When TaRu3 in Imm2 is calculated with DFT (r2SCAN), the shear modulus G is 141 GPa, the Young's modulus is 366 GPa, the Poisson's coefficient ν is 0.29, the crystal density is 13.8 g/cm^3, the modulus of hydrostatic compression is 296 GPa and the A^U is 0.09. When CaPtSr in Pnma is calculated with DFT (r2SCAN), the shear modulus G is 19.2 GPa, the Young's modulus is 50.4 GPa, the Poisson's coefficient ν is 0.31, the crystal density is 6.30 g/cm^3, the modulus of hydrostatic compression is 44.8 GPa and the A^U is 0.37. We ran r2SCAN+rVV10 on GeSbTe in Pnna and found that its shear modulus G is 12.5 GPa, its Young's modulus is 32.0 GPa, its Poisson's coefficient ν is 0.28, its crystal density is 5.50 g/cm^3, its modulus of hydrostatic compression is 21.4 GPa and its A^U is 2.0. When D019 Co₃Pt in P6₃/mmc is calculated with DFT (r2SCAN), the shear modulus G is 96.8 GPa, the Young's modulus is 255 GPa, the Poisson's coefficient ν is 0.32, the crystal density is 12.9 g/cm^3, the modulus of hydrostatic compression is 229 GPa and the A^U is 0.16. When In₃O₂Y₉ in P3̄m1 is calculated with DFT (r2SCAN), the shear modulus G is 42.2 GPa, the Young's modulus is 106 GPa, the Poisson's coefficient ν is 0.25, the crystal density is 5.81 g/cm^3, the modulus of hydrostatic compression is 71.5 GPa and the A^U is 0.21. We ran DFT (r2SCAN) on Co₂GaSc₂ in Immm and found that its shear modulus G is 48.1 GPa, its Young's modulus is 127 GPa, its Poisson's coefficient ν is 0.32, its crystal density is 5.87 g/cm^3, its modulus of hydrostatic compression is 114 GPa and its A^U is 0.65. When AlHfIr₂ in I4/mmm is calculated with DFT (r2SCAN), the shear modulus G is 115 GPa, the Young's modulus is 298 GPa, the Poisson's coefficient ν is 0.29, the crystal density is 15.8 g/cm^3, the modulus of hydrostatic compression is 237 GPa and the A^U is 0.38. When NaO₆SbSr₃ in R3̄c is calculated with DFT (r2SCAN), the shear modulus G is 57.5 GPa, the Young's modulus is 144 GPa, the Poisson's coefficient ν is 0.26, the crystal density is 5.23 g/cm^3, the modulus of hydrostatic compression is 98.9 GPa and the A^U is 0.07. When Au₄In₃Sn₃ in P3m1 is calculated with DFT (r2SCAN), the shear modulus G is 17.4 GPa, the Young's modulus is 48.5 GPa, the Poisson's coefficient ν is 0.40, the crystal density is 10.5 g/cm^3, the modulus of hydrostatic compression is 76.9 GPa and the A^U is 0.69. When TaVGe4 in C2/m is calculated with DFT (r2SCAN), the shear modulus G is 122 GPa, the Young's modulus is 289 GPa, the Poisson's coefficient ν is 0.18, the crystal density is 9.43 g/cm^3, the modulus of hydrostatic compression is 153 GPa and the A^U is 0.77. We ran r2SCAN+U on CoMnO₁₂V₄ in P1 and found that its shear modulus G is 30.3 GPa, its Young's modulus is 77.6 GPa, its Poisson's coefficient ν is 0.28, its crystal density is 3.43 g/cm^3, its modulus of hydrostatic compression is 58.1 GPa and its A^U is 0.33. When NbSe₄Ti in P2/m is calculated with r2SCAN+rVV10, the shear modulus G is 20.2 GPa, the Young's modulus is 51.7 GPa, the Poisson's coefficient ν is 0.28, the crystal density is 5.58 g/cm^3, the modulus of hydrostatic compression is 33.0 GPa and the A^U is 7.5. We ran DFT (r2SCAN) on Cr₂V₅W₂ in P1̄ and found that its shear modulus G is 74.0 GPa, its Young's modulus is 194 GPa, its Poisson's coefficient ν is 0.31, its crystal density is 9.79 g/cm^3, its modulus of hydrostatic compression is 168 GPa and its A^U is 0.59. We ran DFT (r2SCAN) on AgCuZr₄ in P4/mmm and found that its shear modulus G is 45.2 GPa, its Young's modulus is 119 GPa, its Poisson's coefficient ν is 0.32, its crystal density is 7.31 g/cm^3, its modulus of hydrostatic compression is 110 GPa and its A^U is 1.0. When Ti5In2 in C2/m is calculated with DFT (r2SCAN), the shear modulus G is 45.9 GPa, the Young's modulus is 120 GPa, the Poisson's coefficient ν is 0.30, the crystal density is 6.03 g/cm^3, the modulus of hydrostatic compression is 101 GPa and the A^U is 4.3. We ran DFT (r2SCAN) on PdV in P4/mmm and found that its shear modulus G is 72.7 GPa, its Young's modulus is 187 GPa, its Poisson's coefficient ν is 0.29, its crystal density is 9.02 g/cm^3, its modulus of hydrostatic compression is 145 GPa and its A^U is 2.4.